When a lutetium substitutional on tungsten (6-fold site) in La2 O9 W2 (space group P-1) (1 in 4) is calculated with PBEsol, the net magnetic moment of the simulation cell (spin only) is 3 Bohr magnetons and the largest local spin magnetic moment μ_spin is 0.564 Bohr magnetons.
When the Cu2 La1 O4 Y1(11-20) surface (space group P-3m1) (5.5 Å film) is calculated with HISS+SOC, the ionisation energy is 4.86 eV.